Computed values

With r2SCAN, we obtain for orthorhombic SrGe (space group Pnma, orthorhombic) a permittivity at 633 nm (ε1) of 17 and a permittivity at 633 nm (ε2) of 12. Calculations on the 119Sn Mössbauer effect in tetragonal SnNi₉Ge₂ (space group P4/mmm, tetragonal) with r2SCAN yield an isomer shift against CaSnO3 or SnO2 (Sn) of 1.43 mm/s, a quadrupole splitting (Sn) of -0.17 mm/s, a field gradient Vzz (Sn) of 2.05 ×10²¹ V/m² and a field gradient's asymmetry (Sn) of 0.00. With r2SCAN, we obtain for trigonal ReLiKF₆ (space group P3̄1c, trigonal) a net moment of 0.33 μB/atom. With r2SCAN, we obtain for cubic Al₆WGe (space group Pm3̄, cubic) an electrons per atom (filled shells, W 5d) of 5.5, a band centre from the Fermi level (filled shells, W 5d) of -1.91 eV, an electrons per atom (filled shells, Al 3p) of 2.0, a band centre from the Fermi level (filled shells, Al 3p) of -4.27 eV, an electrons per atom (filled shells, Ge 4s) of 1.4 and a band centre from the Fermi level (filled shells, Ge 4s) of -8.05 eV. With r²SCAN+rVV10, we obtain for monoclinic Sn₂InBi₃Se₈ (space group C2/m, monoclinic) a field gradient Vzz (In) of 3.10 ×10²¹ V/m², a field gradient's asymmetry (In) of 0.40, a quadrupole coupling size (In) of 57.8 MHz, a highest NQR line (In) of 9.51 MHz, a field gradient Vzz (Sn) of -15.2 ×10²¹ V/m² and a field gradient's asymmetry (Sn) of 0.01. With r²SCAN+rVV10, we obtain for monoclinic Zr₂FrS₄ (space group P2/m, monoclinic) a volume of 28.4 Å³/atom. With r2SCAN, we obtain for Mg2Co6C (space group Fm-3m) a field gradient Vzz (Mg) of 0.00 ×10²¹ V/m², a field gradient Vzz (Co) of -6.50 ×10²¹ V/m², a field gradient's asymmetry (Co) of 0.00, a quadrupole coupling size (Co) of 66.0 MHz, a highest NQR line (Co) of 14.1 MHz and a field gradient Vzz (C) of 0.00 ×10²¹ V/m². With r2SCAN, we obtain for PdAuBi (space group Cmcm) a shear modulus of 18.1 GPa, a Young's modulus of 51.1 GPa, a Poisson ratio of 0.41, a density of 13.7 g/cm³, a hydrostatic bulk modulus of 89.8 GPa and a universal anisotropy index of 23.